DFT results

Calculations on Ta3O7F in #65 with HISS yield a theoretical smallest direct gap of 5.264 eV. Calculations on a freestanding sheet of TiMo4S8Se2 in #8 (1-layer-thick film) with rVV10 (remark: doubtful: the gap is so narrow that the bands may be crossed or inverted) yield a theoretical smallest direct gap of 0.174 eV. With HLE16, we obtain for the (010) surface of LaScNiS3 in P21/m (7.5 Å film) (remark: doubtful: the gap is so narrow that the bands may be crossed or inverted) a theoretical smallest direct gap of 0.087 eV. With HSE12s, we obtain for the tetragonal perovskite cesium strontium chloride(100) surface (film thickness 15.5 Å) a theoretical smallest direct gap of 6.069 eV. Calculations on a freestanding sheet of TeAsCl in #186 (1-layer-thick film) with HSE06+D3(BJ) yield a theoretical smallest direct gap of 2.732 eV and a hole mass (harmonic mean over directions) of 0.816 m_e. With vdW-DF3-opt2, we obtain for the alpha-dirubidium telluride(010) surface in #62 (film thickness 11.0 Å) a theoretical smallest direct gap of 1.320 eV. With PBEsol, we obtain for RaAs2O6 in #162 a theoretical smallest direct gap of 3.630 eV. With r2SCAN, we obtain for Ge2Si in #4 a theoretical smallest direct gap of 1.068 eV.